Fe2PtNi (I4/mmm) | LDA (remark: doubtful: it includes the strain energy of another functional's geometry) | E$_f$: -0.11 eV per atom
TaNaSeS (P-6m2, hexagonal) | LDA | elastic stiffness constant C$_{33}$: 137.0 GPa | elastic stiffness constant C$_{44}$: 44.35 GPa | ν$_H$: 0.238 | polycrystalline longitudinal sound velocity: 4.620 km/s | v$_t$ (polycrystal): 2.708 km/s | Debye temperature from elastic wave velocities: 340.7 K
Si7Ge (P-43m) | r²SCAN | ν$_H$: 0.210 | empirical-model Hv: 10.25 GPa | polycrystalline longitudinal sound velocity: 8.215 km/s | v$_t$ (polycrystal): 4.979 km/s | Debye temperature from elastic wave velocities: 599.5 K
NiFe$_2$B$_3$ (Cmcm, orthorhombic), -4.5% biaxial strain in the (001) plane | LDA | magnetic moment per atom: 0.00 μB per atom
Sn$_2$ZrCaSi$_2$ (Imm2, orthorhombic) | PET-OMat-S (machine-learned potential) | V/N: 23.8 Å^3/atom
GeTiO$_3$ (R-3, rhombohedral), -1% biaxial strain in the (0001) plane | rev-vdW-DF2 | electron effective mass m*: 1.50 mₑ
tetragonal BiOCl, +2% uniaxial strain along [001], other dimensions held | r2SCAN+D4 | strain energy E$_s$: 0.738 meV/atom | uniaxial stress (tension positive): 0.890 GPa
ZnSiN$_2$ (P-6m2, hexagonal), at 2 GPa | TPSS | calculated E$_g$: 0.00 eV